With LAK on r2SCAN geometries, we obtain for an In atom (with a share of the trapped electrons; neighbours O at 2.04, 2.12 and 2.17 Å; nearest metal In at 2.77 Å; 2.07 Å from the defect) at an O vacancy (charge 0; the missing O was bonded to 2 In and 1 Zn; nearest metals In at 2.1 Å, In at 2.2 Å, Zn at 2.5 Å, Zn at 2.8 Å and Zn at 3.6 Å) in amorphous InGaZnO4 of low density (4.75 g/cm³) (remark: such values missed their lab check, which had only other elements; a learned potential made the glass) a ¹¹⁵In quadrupolar coupling constant C_Q of -310 MHz and a quadrupole asymmetry parameter η of 0.18.